1. bare Cu2O(111), C atom (bonded to O and Mo, and to Cu of the surface) of intact adsorbed Mo(CO)6, coverage 0.81 per nm²: HSE06 ΔSCF on r2SCAN+rVV10 geometries (remark: its lab check passed, but had no case like this; another termination may be more stable; the surface is metastable, as it has a lower form; partly dissociated, with a bond stretched by over 18%; includes a rearrangement of the slab; a bond of the surface opens; less sure, as electrons probably drifted into a level that the hole pulls down) C 1s binding energy (referenced to the vacuum level of the adsorbate-free surface, calibrated to one measured line) 292.24 eV
2. F-terminated α-cristobalite SiO2(101) (4.9 F/nm²), C atom (in C6H18N3Zr; bonded to 3 H and N; one of 6 alike) of reacted Zr(NMe2)4 (split into C6H18FN3Zr (with F from the slab, on O and Si) and C2H6N (on Si)), coverage = 0.61/nm2: PBEsol ΔSCF on r2SCAN+rVV10 geometries (remark: its lab check passed, but had no case like this; other products may be lower) C 1s binding energy (referenced to the vacuum level of the adsorbate-free surface, calibrated to one measured line) 291.95 eV
3. 4H-SiC slab with a bare (11-20) face, C atom (bonded to 3 H and N; the lower in binding energy of 2 such) of intact adsorbed SiMe3(NMe2), coverage = 0.93/nm2: HSE06 ΔSCF on r2SCAN+rVV10 geometries (remark: its lab check passed, but had no case like this; at best metastable, as a reacted form is lower) C 1s binding energy (referenced to the vacuum level of the adsorbate-free surface, calibrated to one measured line) 290.87 eV, C 1s chemical shift referenced to the substrate's own C 1s line 2.98 eV
4. fluorine-terminated m-HfO2(001) with a bridging F density of 7.6 nm⁻², C atom (in C2H5O; bonded to 2 H, O and C) of reacted Si(OEt)4 (split into C6H15O3Si (on Hf and O) and C2H5O (on Hf)), coverage = 0.95/nm2: HSE06 ΔSCF on r2SCAN+rVV10 geometries (remark: its lab check passed, but had no case like this; one of several forms of this termination; the surface is metastable, as it has a lower form; other products may be lower) C 1s binding energy (referenced to the vacuum level of the adsorbate-free surface, calibrated to one measured line) 291.53 eV
5. hydroxylated monoclinic ZrO2(-111), with 4.5 bridging OH per nm², C atom (in C16H41HfN4; bonded to 2 H, N and C; one of 8 alike) of reacted Hf(NEt2)4 (turned into C16H41HfN4 (with H from the slab, on O)), coverage 0.56 per nm²: PBEsol ΔSCF on r2SCAN+rVV10 geometries (remark: its lab check passed, but had no case like this; other products may be lower) C 1s binding energy (referenced to the vacuum level of the adsorbate-free surface, calibrated to one measured line) 290.28 eV
6. Ru(0001) fully covered with fcc-site H, C atom (in a molecule with no bond to the surface; bonded to 2 C and S) of intact adsorbed PhSH, coverage = 0.99/nm2: RPBE ΔSCF on r2SCAN+rVV10 geometries (remark: its lab check passed, but had no case like this; a charge-transfer final state, so the main line may lie higher) E_B(C 1s) (E_F = 0, calibrated to one experimental line) 285.02 eV
7. pristine NiSi(010) in the Pnma setting with b as the smallest lattice parameter, C atom (bonded to 3 H and C; one of 4 alike) of intact adsorbed Si(OEt)4, coverage = 0.44/nm2: RPBE ΔSCF on r2SCAN+rVV10 geometries (remark: its lab check passed, but had no case like this; the thin slab distorts; the surface is metastable, as it has a lower form) E_B(C 1s) (E_F = 0, calibrated to one experimental line) 285.56 eV
8. GaAs (110) face with all top gallium sites singly occupied by OH and all top arsenic sites singly occupied by hydrogen, C atom (in C2H6Al; bonded to 3 H and Al; one of 2 alike) of the adsorbed product of the step O-H* + AlMe3 → O-AlMe2* + CH4, coverage = 0.74/nm2: PBEsol ΔSCF on r2SCAN+rVV10 geometries (remark: its lab check passed, but had no case like this; the surface is metastable, as it has a lower form; the product may have lower forms) C 1s binding energy (referenced to the vacuum level of the adsorbate-free surface, calibrated to one measured line) 287.59 eV